Calculated properties

compound  space group  method  result
monoclinic Li₃VO₄  C2/m  DFT-PBEsol  density 3.435 g/cm³; mean distance to the nearest neighbour 1.912 Å; lattice constant a 9.554 Å; lattice constant b 2.853 Å; lattice constant c 4.936 Å; β of the conventional cell 102.7 °
KGa6  Pm-3m  DFT-PBEsol  bulk modulus 33 GPa